First-principles data

Within r²SCAN on r²SCAN+rVV10 geometries, a surface Ru atom (bonded to H and 9 Ru; level with the adsorbate-free surface's top heavy atom) beside intact adsorbed Pt(MeCp)Me3 on adsorbate-free Ru(0001) (adsorption density 0.99 nm⁻²) (remark: partly dissociated, with a bond stretched by over 18%; at best metastable, as a reacted form is lower) is found to have a Bader charge of Ru (ground state) of 0.03 e and a Bader charge of Ru (with the core hole, counting its charge) of -0.24 e.